crystal & system & functional & remark & result \\
\hline
AlCl3 adsorbed on α-quartz SiO2(0001) with 9.7 geminal silanols per nm² & coverage 0.70 per nm², intact & r2SCAN+rVV10 & this method missed its lab check & adsorption energy (against half a free Al2Cl6 molecule) -0.95 eV \\
AlMe3 adsorbed on hydroxylated monoclinic HfO2(-111), with 2.3 terminal OH and 2.3 bridging OH per nm² & coverage 0.76 per nm², intact & ωB97M-V//r2SCAN+rVV10 & not checked against measurements & adsorption energy (against half a free Al2Me6 molecule) -1.67 eV \\